DFT results

Compound; Space group; Case; Theory; Remark; Result
HfN (hafnium nitride); Fm-3m; under (111)[11-2] shear, all other stress components relaxed; r²SCAN; -; "ε_⊥ (normal to the slip plane) at shear strain γ = 1.4% 0.0 %; ε_⊥ (normal to the slip plane) at shear strain γ = 3.5% 0.1 %; ε_⊥ (normal to the slip plane) at shear strain γ = 7% 0.5 %; ε_⊥ (normal to the slip plane) at shear strain γ = 10.5% 1.1 %; ε_⊥ (normal to the slip plane) at shear strain γ = 14% 1.9 %; ε_⊥ (normal to the slip plane) at shear strain γ = 17.5% 2.9 %"
a-InGaZnO4 surface at a coverage of 6.9 OH/nm²; -; "band of the rock of CH3 bonded to C (mixed with the twist of CH2 bonded to C and Zn; the higher in wavenumber of 2 such; one mode per cell) at the reacting site after the step O-H* + ZnEt2 → O-ZnEt* + C2H6, A_cell = 1.2 nm²"; r2SCAN+rVV10; "not checked against measurements; one small patch, and a learned potential made the glass; noisy force constants; the product may have lower forms"; infrared band strength per cell for out-of-plane polarisation 0.0 km/mol
amorphous Ga-Zn oxide (Ga:Zn = 1:2); -; "Ga atom (bonded to 4 O; 3.97 Å from the defect) at an O vacancy holding one H (charge -1; as H on metal; the missing O was bonded to 3 Ga; nearest metals Ga at 1.5 Å, Ga at 1.9 Å, Ga at 2.0 Å, Zn at 2.5 Å and Zn at 3.4 Å)"; r²SCAN; "not checked against measurements; a learned potential made the glass; it may ionize in a larger cell; metals trap two of the electrons, and in HSE06 such forms are almost never as stable as charge +1; without the cell's charged background, about 0.2 eV higher per unit of positive charge; with the core hole its sign may differ"; "initial-state chemical shift of the Ga 1s binding energy from its mean in the defect-free film 0.32 eV; initial-state ΔBE(Ga 1s) vs. the same atom without the defect -0.19 eV"
HfB2 (hafnium diboride); P6/mmm; Al at the B position; PBEsol on r2SCAN geometries; "not checked against measurements; may not be converged with the cell's size"; dissolution energy of Al with elemental bulk Al and B as reference states 3.96 eV
amorphous In-Ga oxide (In:Ga = 1:5); -; "O atom (bonded to 2 In and 2 Ga; 3.31 Å from the defect) at an O vacancy (charge 0; the missing O was bonded to 1 In and 2 Ga; nearest metals Ga at 1.5 Å, In at 1.8 Å, Ga at 2.3 Å, Ga at 3.2 Å and Ga at 3.4 Å)"; LAK on r2SCAN geometries; "such values missed their lab check; a learned potential made the glass"; ¹⁷O quadrupole coupling C_Q (eQV_zz/h) 2.02 MHz
a single Fe adatom on W(110); -; -; r2SCAN+rVV10; this method missed its lab check on barriers; lowest hopping diffusion barrier 0.504 eV
the reaction (CH3)2NNH2* → N(CH3)2* + NH2* on Ru(0001) precovered with 9.8 CO per nm²; -; 1.02 nm² cell; harmonic transition-state theory on r2SCAN+rVV10//rev-vdW-DF2; "the same calculation in rev-vdW-DF2 missed its lab check on clean surfaces' barriers; the layer rearranges into a higher form than its reference, and a lower one may exist; may be too fast, as any rise to the separated fragments isn't counted"; "log₁₀ of the forward rate constant k_f (s⁻¹) at 200 °C 2.0; log₁₀ of the forward rate constant k_f (s⁻¹) at 300 °C 4.0; log₁₀ of the forward rate constant k_f (s⁻¹) at 400 °C 5.4"
α-cristobalite SiO2(101) with 4.9 single silanols per nm²; -; "band of the O-H stretch of weakly hydrogen-bonded OH bonded to Si (the higher in wavenumber of 2 such; 2 modes per cell) at the reacting site before the step O-SiMe3* + MoO2Cl2 → O-MoO2Cl* + SiMe3Cl (earlier: SiMe3(NMe2) binds at O-H and loses NMe2 as HNMe2), 1.6 nm² cell"; rev-vdW-DF2; such values missed their lab check in r2SCAN+rVV10; intensity-weighted average harmonic wavenumber 3608 cm^-1
Si-Br cleavage reaction between the OH⁻ anion and halogen-etched silicon in aqueous media (cluster model: Si(SiH3)3-Br); -; reactants plus 2 explicit H2O, etchant conc. 1 M, direct non-adduct route; r2SCAN-D4/SMD//B3LYP-D4; "this method missed its lab check; rough, as its top isn't a saddle"; "Gibbs free energy of activation ΔG‡ at 25 °C for the greatest climb from the reactants or any previously reached minimum 33.7 kJ/mol; log10(k_Eyring/s⁻¹) per bond at 25 °C with 1 mol/L etchant 6.9"
H interstitial close to the Ge(110)/GeO2 interface; -; 5.6 Å into the amorphous GeO2 from interface 2, bonded to 1 O at charge +1, bonded to 1 O at charge -1, Fermi level at the VBM of Ge, against H2 molecules; HSE06; "one site in one model; its rebonding leaves an atom further out short of a bond; the H stays a proton, with its electrons on the stack's own atoms; not checked against measurements"; "E_form(q = 0) 0.82 eV; E_form(q = -1) 1.19 eV"
wurtzite aluminum nitride; -; Ru at the Al position, charge 0, spin 1/2, about C1 symmetry, nucleus: N with 3 Al at 1.84 to 1.88 Å and 1 Ru at 2.02 Å, 2.02 Å from the atom with the most spin, the lower in isotropic coupling's size of 2 such; r2SCAN on HSE06 geometries; -; "C_Q(¹⁴N) 1.72 MHz; local spin population from Voronoi analysis 0.071 electrons"
amorphous SiOₓ with x = 1.5 (modelled as Si44O66); -; one HF molecule, at one cell's bottleneck, in a ring of 14 Si and 12 O atoms, centred 3.04 Å from the nearest atom of the undisturbed glass, closest contact H to O 2.68 Å, at the transition state; r2SCAN+rVV10; "the glass is a bond-switching model; a lower path may be missing"; "harmonic vibrational frequency of the guest's highest mode with the glass atoms frozen 4040 cm^-1; 2nd highest harmonic vibrational wavenumber of the guest in the rigid glass 200 cm^-1; 3rd highest harmonic frequency of the guest (host atoms fixed) 90 cm^-1; 4th highest harmonic eigenfrequency of the guest with the glass immobilised 80 cm^-1; 5th highest harmonic eigenfrequency of the guest with the glass immobilised 70 cm^-1"
elementary step Zr(C2H4)Br3* → ZrBr3* + C2H4* on the Al-terminated D0₂₃-ZrAl3(110) slab; -; -; rev-vdW-DF2; this method missed its lab check; activation energy (E_a) relative to the adsorbed reactant state 0.88 eV
pristine CoSi2(111) terminated by a complete Si–Co–Si triple layer; -; "O atom (in Cl2OW; bonded to W, and to Si and Co of the surface) of reacted WOCl4 (split into Cl2OW (on Co and Si), Cl (on Si) and Cl (on Co and Si)), θ = 0.91 nm⁻²"; r2SCAN ΔSCF on r2SCAN+rVV10 geometries; "not checked against measurements; other products may be lower"; "ΔBE(O 1s) vs. O bonded to W in WOCl4(g) (adsorbate-free surface work function Φ added) -2.78 eV; O 1s BE shift, initial-state part (adsorbate-free surface WF added, reference: O bonded to W in gas-phase WOCl4) -0.81 eV; electronic relaxation part of the work-function-corrected oxygen 1s XPS shift vs. O attached to W in WOCl4 vapour (Φ of the adsorbate-free surface added) -1.97 eV"
near-interfacial C_Si defect with H incorporated in Si3N4-on-Si(001); -; 3.8 Å on the silicon side of interface no. 1; r²SCAN; "one site in one model; not checked against measurements"; "energy gained on binding H from an interstitial site 8.5 Å deep in the Si (positive if bound), with E_F at the Si valence-band maximum 1.74 eV; energy gained on trapping H from an interstitial site 8.5 Å deep in the Si with E_F at Si midgap 1.74 eV; energy gained on trapping H from an interstitial site 8.5 Å deep in the Si with E_F at the bottom of the Si conduction band 1.46 eV"
In-Ga-Zn oxide (amorphous, 3:1:1 metal atomic ratio); -; "In atom (bonded to 5 O; 3.56 Å from the defect) at interstitial H (charge -1; as H on metal; nearest metals In at 1.8 Å, In at 2.0 Å, Ga at 3.2 Å, Zn at 3.3 Å and Ga at 3.5 Å)"; HSE06 on r2SCAN geometries; "such values missed their lab check, which had only other elements; a learned potential made the glass; usually not the lowest form at this charge"; C_Q (e²qQ/h) of ¹¹⁵In 244 MHz
adsorbed CH3C(CH3)N → adsorbed CH3C(CH2)N + adsorbed H on θ-CuAl2(101) with Al/Cu termination; -; -; r2SCAN+rVV10//rev-vdW-DF2; not checked against measurements; ΔE_rxn (species adsorbed separately) 0.21 eV
4H-silicon carbide; P63mc; B at the C position paired with P at the C position, 4H polytype, charge +1, spin 1/2, on the quasi-cubic site of C and the quasi-cubic site of C, about C1 symmetry, nucleus: B with 4 Si at 1.93 to 2.01 Å, part of the defect and with the most spin; r2SCAN on HSE06 geometries; -; "e²qQ/h for ¹¹B 1.82 MHz; local spin population from Voronoi analysis 0.304 electrons"
fluorite ceria; -; Ni at the Ce position, at the chemical-potential limit giving the lowest formation energy, Δμ(Ni) = -1.31 eV, Δμ(Ce) = -8.97 eV (elemental references); r2SCAN with HSE06 band edges; not checked against measurements; "formation energy E_f of the defect with charge +5 for a Fermi level at the top of the valence band -1.95 eV; formation energy E_f of the defect with charge +4 for a Fermi level at the top of the valence band -0.85 eV; formation energy E_f of the defect with charge +3 for a Fermi level at the top of the valence band -0.44 eV; formation energy E_f of the defect with charge +1 for a Fermi level at the top of the valence band 2.05 eV; formation energy E_f of the defect with charge 0 for a Fermi level at the top of the valence band 3.98 eV; formation energy E_f of the defect with charge -1 for a Fermi level at the top of the valence band 4.94 eV"
IrAl; Pm-3m; Br in an interstitial position, most favorable position, Br surrounded by 2 Al and 4 Ir atoms; r²SCAN; "the real crystal is probably full of vacancies, unlike this ideal one; rough, from a coarse k-mesh"; trace of the relaxation volume tensor 33.5 Å^3
monoclinic zirconia; -; Al at the Zr position paired with Si at the Zr position, charge 0, spin 1/2, about C1 symmetry, nucleus: Zr with 7 O at 2.04 to 2.36 Å, 2.16 Å from the atom with the most spin; HSE06; "a lower, rearranged state exists; the isotropic part is numerically unsure by about 3 MHz; the isotropic part lacks core polarization"; isotropic hyperfine parameter a for zirconium-91 8.29 MHz
wurtzite AlN(0001) capacitor with short-circuited Cr(111) electrodes; -; 8 cation planes thick, bcc Cr strained to fit the film, abrupt single-domain model, planes counted from the interface that the polarization points away from; r2SCAN+rVV10; "not checked against measurements; an electrode reconstructed"; "out-of-plane polar cation–anion displacement in cation layer 7 0.59 Å; out-of-plane polar cation–anion displacement in cation layer 8 0.64 Å"
reaction AlH(CH3)2* → Al(CH3)2* + H* on Al-terminated γ-TiAl(110) precovered with 7.3 Br per nm²; -; lateral cell area: 1.37 nm²; RPBE//rev-vdW-DF2; "the layer has a lower arrangement that the search missed; the barrier may be too high, as the path starts above the reactants' lowest state; the saddle has no imaginary mode on a rigid slab; the surface itself rearranges; may include a further rebuilding of the surface; any barrier to entering the layer is left out"; TS energy vs. gas-phase reactant 0.66 eV
isolated TiO2(101) slab of 6 cation layers cleaved from bulk anatase (I41/amd); -; 2×1 cell, bare, 1 Mg on Ti sites and 1 O vacancy per 39 Å² cell, dopants in the middle layers; r2SCAN+rVV10; not checked against measurements; "dopant-induced mean bond-vector change of cation layer 1 (counted from each surface and averaged over both faces) 0.01 Å; dopant-induced mean bond-vector change of cation layer 2 (counted from each surface and averaged over both faces) 0.05 Å; dopant-induced mean bond-vector change of cation layer 3 (counted from each surface and averaged over both faces) 0.30 Å"
isolated Pt adatom on Au(111) under 1.5% biaxial tensile strain; -; -; r2SCAN+rVV10; -; "shortest interatomic distance to Au at the top of the lowest hopping barrier 2.55 Å; h_TS of the easiest hop (zero at the clean surface's outermost atom) 1.74 Å; Bader charge at the saddle point of the lowest-barrier hop -0.16 e; adatom spin moment magnitude (Hirshfeld) at the lowest-barrier hopping saddle point 0.00 Bohr magnetons"
pristine wurtzite ZnO(10-10); -; O atom (bonded to C, and to Zn of the surface) of intact adsorbed HCOOH, θ = 0.75 nm⁻²; r2SCAN ΔSCF on r2SCAN+rVV10 geometries; "not checked against measurements; at best metastable, as a reacted form is lower"; "O 1s XPS chemical shift referenced to the O atom bonded to C in the free HCOOH molecule -2.78 eV; ΔBE_initial(O 1s) vs. O bonded to C in HCOOH(g) -0.55 eV; final-state term of ΔBE(O 1s) vs. gas-phase HCOOH (reference O bonded to C) -2.23 eV"
pristine (111) facet of Ag; -; ordered monolayer of the phosphonic acid C8H19O3P (R-PO(OH)2 → RPO3* + H2, R = octyl), 4.63 molecules/nm², 1 per cell; rev-vdW-DF2; this kind of calculation missed its lab check; monolayer thickness d between the uppermost atoms of the uncoated substrate and of the molecules, neglecting H 10.8 Å
isolated Au adatom on single-layer WS2; -; -; transition-state theory on HSE06//r2SCAN+rVV10; "the same calculation in r2SCAN+rVV10 missed its lab check on barriers; the prefactor is assumed, and may be tenfold off; only a scale, as the barrier is under 3 kT"; "surface-diffusion hop rate per path, lowest-barrier direction, 100 °C 5.9e+11 s⁻¹; surface-diffusion hop rate per path, lowest-barrier direction, 250 °C 1.7e+12 s⁻¹; surface-diffusion hop rate per path, lowest-barrier direction, 400 °C 3.4e+12 s⁻¹"
In-Ga-Zn oxide (amorphous, 2:3:1 metal atomic ratio); -; "O atom (bonded to 2 In, 1 Ga and 1 Zn; 3.25 Å from the defect) at an O vacancy with one H 2.9 Å away (charge -1; as H on metal; the missing O was bonded to 2 In and 2 Ga; the metals nearest to the vacant site are Zn at 0.9 Å, In at 2.2 Å, In at 2.4 Å, Ga at 2.6 Å and Zn at 3.4 Å)"; r²SCAN; "not checked against measurements; a learned potential made the glass; metals trap two of the electrons, and in HSE06 such forms are almost never as stable as charge +1; without the cell's charged background, about 0.2 eV higher per unit of positive charge; with the core hole its sign may differ"; "initial-state chemical shift of the O 1s binding energy from its mean in the defect-free film 0.07 eV; initial-state ΔBE(O 1s) vs. the same atom without the defect -0.57 eV"
GaN(10-10), with one F on each top Ga and one H on each top N, after replacing 2.0 N per nm² by 3 F each; -; 0.99 nm² cell; HSE06//r2SCAN+rVV10; a rebuilt layer, which a real surface needn't reach; "E_VBM − E_vac for the upper half of the slab -9.51 eV; E_CBM − E_vac for the slab's top half -5.66 eV"
gas-phase ligand exchange Mo((CH3)3CN)2(N(CH3)2)2 + SiH2Cl2 → Mo((CH3)3CN)2(N(CH3)2)Cl + SiH2ClN(CH3)2; -; -; ωB97X-D3(BJ); -; "r(Mo–Cl) for the bond formed in the first product 2.32 Å; Mayer bond index for the Mo-Cl bond formed in the first product 0.90; Hirshfeld charge of Mo in the first product 0.72 e; Si-N distance (new bond, second product) 1.70 Å; Si–N Mayer bond order in the second product (new bond) 1.21; Hirshfeld charge at the Si center of the second product 0.36 e"
pristine (0001) facet of Re; -; ordered monolayer of the thiol C18H38S (R-SH → RS* + ½ H2, R = octadecyl), 5.08 molecules/nm², 1 per cell; BEEF-vdW on rev-vdW-DF2 geometries; "this kind of calculation missed its lab check; such changes were mostly too negative"; work function change upon coating -1.65 eV